Calculated properties

a collision-limit estimate on CCSD(T)//PBE0-D3(BJ) predicts that the gas-phase reaction Pd(PF3)4 → Pd(PF3)3 + PF3 (remark: not checked against measurements) has a log10(k∞,max/s⁻¹) at 200 °C of 10.4 and a log10(k∞,max/s⁻¹) at 300 °C of 12.1.

a collision-limit estimate on PBE0-D3(BJ) gives the gas-phase reaction InMe2(SiCl3) → InMe2 + SiCl3 (remark: not checked against measurements) a log10(k∞,max/s⁻¹) at 200 °C of -10.2, a log10(k∞,max/s⁻¹) at 300 °C of -5.1 and a log10(k∞,max/s⁻¹) at 400 °C of -1.5.

a collision-limit estimate on ωB97M-V//PBE0-D3(BJ) predicts that the gas-phase reaction Rh(Me-amd)(CO)2 → Rh(Me-amd)(CO) + CO (Me-amd: N,N'-dimethylacetamidinato) (remark: not checked against measurements) has a log10(k∞,max/s⁻¹) at 300 °C of 0.4.

a collision-limit estimate on CCSD(T)//PBE0-D3(BJ) predicts that the gas-phase reaction Cu(EtCp) → Cu + EtCp (remark: not checked against measurements; the program warned about an electronic state) has a log10(k∞,max/s⁻¹) at 200 °C of -11.0, a log10(k∞,max/s⁻¹) at 300 °C of -6.2 and a log10(k∞,max/s⁻¹) at 400 °C of -2.8.

a collision-limit estimate on PBE0-D3(BJ) gives the gas-phase reaction Cr(PF3)5 → Cr(PF3)4 + PF3 (remark: not checked against measurements) a log10(k∞,max/s⁻¹) at 200 °C of -0.1, a log10(k∞,max/s⁻¹) at 300 °C of 3.3 and a log10(k∞,max/s⁻¹) at 400 °C of 5.7.

a collision-limit estimate on CCSD(T)//PBE0-D3(BJ) predicts that the gas-phase reaction BMe2(SiCl3) → BMe2 + SiCl3 (remark: not checked against measurements) has a log10(k∞,max/s⁻¹) at 200 °C of -21.9, a log10(k∞,max/s⁻¹) at 300 °C of -14.6 and a log10(k∞,max/s⁻¹) at 400 °C of -9.6.

a collision-limit estimate on ωB97M-V//PBE0-D3(BJ) gives the gas-phase reaction Zr(SiH3)4 → Zr(SiH3)3 + SiH3 (remark: not checked against measurements) a log10(k∞,max/s⁻¹) at 300 °C of -2.1 and a log10(k∞,max/s⁻¹) at 400 °C of 0.9.

a collision-limit estimate on ωB97M(2)//PBE0-D3(BJ) gives the gas-phase reaction [Cd(OMe)2]2 → 2 Cd(OMe)2 (remark: not checked against measurements) a log10(k∞,max/s⁻¹) at 200 °C of 1.3.

a collision-limit estimate on ωB97M(2)//PBE0-D3(BJ) predicts that the gas-phase reaction AlMe2(SiCl3) → AlMe2 + SiCl3 (remark: not checked against measurements) has a log10(k∞,max/s⁻¹) at 200 °C of -16.0, a log10(k∞,max/s⁻¹) at 300 °C of -9.9 and a log10(k∞,max/s⁻¹) at 400 °C of -5.7.

a collision-limit estimate on PBE0-D3(BJ) predicts that the gas-phase reaction Sn(iPr-amd)2 → Sn(iPr-amd) + iPr-amd (iPr-amd: N,N'-diisopropylacetamidinato) (remark: not checked against measurements) has a log10(k∞,max/s⁻¹) at 400 °C of -0.3.

a collision-limit estimate on ωB97M(2)//PBE0-D3(BJ) gives the gas-phase reaction Y(Me-amd)3 → Y(Me-amd)2 + Me-amd (Me-amd: N,N'-dimethylacetamidinato) (remark: not checked against measurements) a log10(k∞,max/s⁻¹) at 200 °C of -32.5, a log10(k∞,max/s⁻¹) at 300 °C of -23.2 and a log10(k∞,max/s⁻¹) at 400 °C of -16.7.

a collision-limit estimate on r²SCAN-D4//PBE0-D3(BJ) predicts that the gas-phase reaction [AlMe2(SMe)]2 → 2 AlMe2(SMe) (remark: not checked against measurements) has a log10(k∞,max/s⁻¹) at 200 °C of 1.0, a log10(k∞,max/s⁻¹) at 300 °C of 4.4 and a log10(k∞,max/s⁻¹) at 400 °C of 6.7.

a collision-limit estimate on ωB97M(2)//PBE0-D3(BJ) predicts that the gas-phase reaction Ti(NiPr2)(OMe)3 → Ti(OMe)3 + NiPr2 (remark: not checked against measurements) has a log10(k∞,max/s⁻¹) at 200 °C of -12.2, a log10(k∞,max/s⁻¹) at 300 °C of -6.4 and a log10(k∞,max/s⁻¹) at 400 °C of -2.4.

a collision-limit estimate on ωB97M(2)//PBE0-D3(BJ) predicts that the gas-phase reaction Ta(SiH3)F4 → Ta(SiH3)F3 + F (remark: not checked against measurements) has a log10(k∞,max/s⁻¹) at 200 °C of -46.2, a log10(k∞,max/s⁻¹) at 300 °C of -35.1 and a log10(k∞,max/s⁻¹) at 400 °C of -27.2.

a collision-limit estimate on CCSD(T)//PBE0-D3(BJ) predicts that the gas-phase reaction LaCp2(NEt2) → LaCp2 + NEt2 (remark: not checked against measurements; a large T1 diagnostic) has a log10(k∞,max/s⁻¹) at 200 °C of -18.4, a log10(k∞,max/s⁻¹) at 300 °C of -11.6 and a log10(k∞,max/s⁻¹) at 400 °C of -6.8.

a collision-limit estimate on CCSD(T)//PBE0-D3(BJ) gives the gas-phase reaction CuBr2 → CuBr + Br (remark: not checked against measurements; a large T1 diagnostic; the program warned about an electronic state) a log10(k∞,max/s⁻¹) at 200 °C of -5.4, a log10(k∞,max/s⁻¹) at 300 °C of -1.6 and a log10(k∞,max/s⁻¹) at 400 °C of 1.0.